First-principles data

crystal, space group, case, theory, remark, result
"hydroxylated α-cristobalite SiO2(101) (single silanols, 4.9 OH/nm²)", -, "band of the symmetric Si-C stretch of CH3 bonded to Si (mixed with the Si-O stretch of O bonded to C and Si; motion of the slab's own bonds; one mode per cell) at the reacting site after the step O-H* + SiMe3(OMe) → O-SiMe2(OMe)* + CH4, cell area 1.6 nm²", DFT (PBEsol), "not checked against measurements; the product may have lower forms; less sure, as it couples to atoms that were held; rough, from few k-points", "infrared intensity (per cell, summed over both in-plane directions) 19 km/mol"
Ir in place of one Al atom 5.4 Å below the Al-terminated Al3Ti(110) surface, -, -, BEEF-vdW on rescaled rev-vdW-DF2 geometries, the same calculation in rev-vdW-DF2 missed its lab check on pure metals, "substitution energy (Ir taken from solid Ir, Al returned to solid Al) -0.41 eV"
the reaction SiH2I2* → SiHI2* + H* on Si-terminated NbSi2(10-12), -, -, harmonic transition-state theory on r²SCAN+rVV10//rev-vdW-DF2, "the same calculation in rev-vdW-DF2 missed its lab check on barriers; the barrier may be far too high, as the top wasn't joined to the reactant; it probably has a faster way to split; no saddle, as the path falls straight to the products; further bonds break past the saddle", "log10 of the backward rate constant in s⁻¹ (300 °C, per site at unit coverages) 7.7"
"Er-doped m-ZrO2 (P21/c), 6.25 cat% Er, with 1.56% compensating O vacancies", -, "in-plane cell vectors of the polar phase's (001) plane scaled by 0% biaxial strain, own orientation of lowest energy, one special quasi-random Zr30Er2O63 cell", HSE06 on r²SCAN+rVV10 geometries, not checked against measurements, energy relative to the polar Pca21 film -44.6 meV per formula unit
β-gallium oxide, -, "Zn_Ga–C_O complex, charge 0, spin 1/2, on the Ga site with 4 O at a mean 1.84 Å and the O site with 3 Ga at a mean 1.87 Å, about C1 symmetry, nucleus: Ga with 3 O at 1.84 to 1.88 Å and 1 C at 1.99 Å, 1.99 Å from the atom with the most spin", r²SCAN on HSE06 geometries, the isotropic part lacks core polarization; in a test radical the isotropic part was over 25% off the all-electron value, isotropic ⁶⁹Ga hyperfine coupling a -29.0 MHz; axial ⁶⁹Ga hyperfine coupling b (A∥ = a + 2b) 11.2 MHz
"lanthanum-substituted HfO2 in the polar oIII phase (Pca2_1, 12.5 cat.% dopant aggregated on neighboring cation sites, compensated by V_O on 3.12% of the O sublattice)", -, "mechanically free, Hf28La4O62 cell, homogeneous polarization reversal along the pathway through the tetragonal polymorph", HSE06 on r²SCAN+rVV10 geometries, not checked against measurements; the polar phase is strongly distorted, switching barrier 14.9 meV per formula unit
"aminated monoclinic HfO2(001), with 3.8 bridging NH2 and 3.8 bridging OH per nm², then modified (added HF: 0.9 per nm²)", -, "recoil ejection of Hf(NH3) from the surface, Hf(NH3) pushed outward along the surface normal as a whole, 5 Hf-O and 1 Hf-F bonds to the substrate, Hf 2.72 Å under the highest atom, 1.06 nm² surface cell, 0 K", r2SCAN meta-GGA, not checked against measurements, frozen-atom removal energy (to take neutral Hf(NH3) far away with every atom frozen) 24.87 eV
CoSi, P213, "N migration by the interstitial mechanism, under 1 bar each of NH3 and H2, as if the solution stayed dilute and no compound formed", PBEsol + harmonic transition-state theory on rescaled r²SCAN geometries and vibrations, not checked against measurements, log10 of the permeability in atoms/(m s) (100 °C) -37.2; log10 of the permeability in atoms/(m s) (400 °C) -10.2; log10 of the permeability in atoms/(m s) (800 °C) 2.5
transition state of boron in-diffusion at the (100) surface of molybdenum, -, "1.3 boron atoms nm⁻², on the path linking the energetically preferred shallow (≤ 2.15 Å) and deeper (2.15–4.3 Å) subsurface positions", rev-vdW-DF2, -, height of B above the clean surface's top atoms -3.21 Å; distance from B to the nearest Mo 2.12 Å; Bader charge of B -0.78 e
individual Cr atom on the (111) surface of Cu, -, -, transition-state theory on r²SCAN+rVV10, "this method missed its lab check on barriers; only a scale, as the barrier is under 3 kT", rate per path of hopping in the easiest direction (25 °C) 5.5e+11 s⁻¹; rate per path of hopping in the easiest direction (100 °C) 6.8e+11 s⁻¹; rate per path of hopping in the easiest direction (250 °C) 8.5e+11 s⁻¹; rate per path of hopping in the easiest direction (400 °C) 9.7e+11 s⁻¹
β-Si3N4(0001) with 6.0 NH2 and 6.0 NH per nm², -, "band of the umbrella of CH3 bonded to C (6 modes per cell) at the reacting site after the step N-H* + Mo(NtBu)2(NMe2)2 → N-Mo(NtBu)2(NMe2)* + HNMe2, 1.5 nm² cell", rev-vdW-DF2, such values missed their lab check in r2SCAN+rVV10; the product may have lower forms, harmonic wavenumber (intensity-weighted mean) 1335 cm-1
hexagonal tungsten carbide, P-6m2, "free-standing [2-1-10] NW (diameter 1.86 nm), 76-atom W38C38 repeat unit", PBEsol on rescaled r²SCAN geometries, -, density of states at the Fermi level 0.403 states/(eV atom)
"3-atom Mn cluster on the bare, p(2×2)-reconstructed Si(100) surface with buckled dimers", -, unreacted adsorbed state, DFT (PBEsol), "the same calculation in r2SCAN+rVV10 missed its lab check; an atom lies within the surface; may include a change of the surface itself; the heaped form may be barely stable, or a saddle; the flat form isn't level", energy of the heaped or upright form less the flat-lying form 0.44 eV
alpha-Al2O3, R-3c, "Hf on Al's site next to Si on Al's site, charge +1, spin 1/2, about C3 symmetry, nucleus: Al with 6 O at 1.83 to 2.05 Å, 3.37 Å from the atom with the most spin, mean of 3 alike", DD-PBE0 on HSE06 geometries, this charge is never the stable one; the isotropic part lacks core polarization, isotropic ²⁷Al hyperfine coupling a 3.55 MHz; axial ²⁷Al hyperfine coupling b (A∥ = a + 2b) 0.50 MHz
"SiGe etching by aqueous OH⁻ plus N(CH3)4⁺ (cluster Ge(OH)3-SiH3, Ge-Si bond broken)", -, "1 M pre-complexed etchant, +3 explicit H2O, associative route", ωB97M-V/SMD//B3LYP-D4, this method missed its lab check, electronic energy of the reactant complex relative to the separated reactants -69.2 kJ/mol; electronic energy of the first transition state relative to the separated reactants (Ge-O forms) -47.7 kJ/mol; electronic energy of the first intermediate relative to the separated reactants (adduct) -76.3 kJ/mol; electronic energy of the second transition state relative to the separated reactants (Ge-Si breaks) 1.9 kJ/mol; electronic energy of the second intermediate relative to the separated reactants (with the bond broken and a new group on the center) 2.2 kJ/mol; electronic energy of the third transition state relative to the separated reactants (H transfer) 15.9 kJ/mol
Ni at the (11-23)[1-100] symmetric tilt grain boundary in hcp Ru, -, 1.21 solute atoms per nm², r2SCAN meta-GGA, this method missed its lab check, segregation energy from its most stable site in bulk Ru (negative if bound) (most stable site) -0.38 eV
interstitial H near the interface of Al2O3 on In-terminated InAs(001), -, "0.1 Å into the amorphous Al2O3 from interface 2, the lower cation-terminated (001) face of InAs against Al2O3, bonded to 1 O at charge +1, bonded to 1 O at charge -1", HSE06 hybrid DFT, one site in one model, "net spin moment (charge state +1) 0.00 μB; length of the H atom's shortest bond, to O (charge state +1) 0.965 Å; intrinsic atomic orbital (IAO) charge of the H atom (charge state +1) 0.37 e"
Ti-for-W substitution in amorphous W64B20N16, -, arithmetic mean over sites, PBEsol on r²SCAN geometries, not checked against measurements; a learned potential made the glass, substitution energy (against bulk Ti and bulk W) -1.13 eV
first transition state in the aqueous cleavage of the Si-Si bond of Si(OH)3-Si(GeH3)3 (a cluster model of SiGe) by F⁻, -, "3 further explicit waters, etchant at 1 mol/L, associative path; at this point: Si-F forms", B3LYP-D4/C-PCM, -, Si-Si distance (bond to the leaving group) 2.340 Å; magnitude of the imaginary frequency 132 cm-1; Si-F distance (forming bond) 2.160 Å; angle between the forming bond and the bond to the leaving group 78 degrees
clean (111) surface of aluminum, -, "gain peak (mostly the rock of CH3 bonded to N; the higher in wavenumber of 2 such) in the infrared difference spectrum (after less before, reacting groups only, field normal to the surface, 20 cm-1 line width) of the step SiMe3(NMe2) → SiMe3* + NMe2*, cell area 1.1 nm²", r²SCAN+rVV10, not checked against measurements; the product may have lower forms, "infrared intensity gained (per cell, as that of one line of the same height) 3.6 km/mol"
tetragonal ordered In0.5Al0.5P, P-4m2, point defect Ru_Al, DD-RSH-CAM, -, "distance from the Ru atom to its nearest neighbour, P (charge -2) 2.36 Å; displacement of the Ru atom from the lattice site (charge -2) 0.00 Å"
orthorhombic disilicon dinitride oxide, Cmc2_1, "Si2N2O-type (a > b > c), shear in the [001] direction on the (100) plane, remaining stresses relaxed to zero", r2SCAN meta-GGA, -, strain energy (at 21% shear strain) 106.4 meV/atom; strain energy (at 24.5% shear strain) 145.2 meV/atom; strain energy (at 28% shear strain) 189.7 meV/atom; strain energy (at 31.5% shear strain) 238.6 meV/atom; strain energy (at 32.4% shear strain) 252.1 meV/atom; strain energy (at 33.2% shear strain) 263.8 meV/atom
the reaction (CH3)2NNH2* → CH3N(CH2)NH2* + H* on Ir(111) precovered with 7.8 CO per nm², -, 1.03 nm² cell, harmonic transition-state theory on RPBE//rev-vdW-DF2, "the layer rearranges into a higher form than its reference, and a lower one may exist; any barrier to entering the layer is left out; may be too fast, as any rise to the separated fragments isn't counted", "log10 of the reaction probability per collision from the gas (300 °C, if the layer doesn't block it) -26.6"
"Ti-substituted Hf0.5Zr0.5O2 (monoclinic, P21/c) with a Ti cation fraction of 12.5%", -, "in-plane cell vectors of the polar phase's (001) plane scaled by -2% biaxial strain, own orientation of lowest energy, one special quasi-random Hf14Zr14Ti4O64 cell", r²SCAN+rVV10, -, effective coordination number of O 3.4; mean bond length of O 2.097 Å